r²SCAN run on HfTaCu2Ge4 (P4mm, tetragonal) finished: real part of the dielectric function at 633 nm = 2.2, dielectric loss factor ε″ at 633 nm wavelength = 29
r²SCAN run on Ti2Zn2GaAl (P-6m2) finished: real part of the dielectric function at 633 nm = 3.3, dielectric loss factor ε″ at 633 nm wavelength = 15
r²SCAN run on Ti6Ga2C (P4/mmm, tetragonal) finished: real part of the dielectric function at 633 nm = 7.8, dielectric loss factor ε″ at 633 nm wavelength = 21
r²SCAN run on AcPdPt2Ga2 (P-3m1, trigonal) finished: real part of the dielectric function at 633 nm = -4.5, dielectric loss factor ε″ at 633 nm wavelength = 15